First-principles data

| Crystal | Case | Method | Remark | Lowest harmonic frequency in the band [cm^-1] | Maximum harmonic wavenumber among the band's modes [cm^-1] |
|---|---|---|---|---|---|
| β-Si3N4(0001) covered with NH2 (6.0 nm⁻²) and NH (6.0 nm⁻²) | band of the scissor of NH2 bonded to Si (4 modes per cell) at the reacting site after the step N-H* + HfI4 → N-HfI3* + HI, cell covering 1.5 square nanometres | r2SCAN+rVV10 | such values missed their lab check in r2SCAN+rVV10; the product may have lower forms | 1529 | 1577 |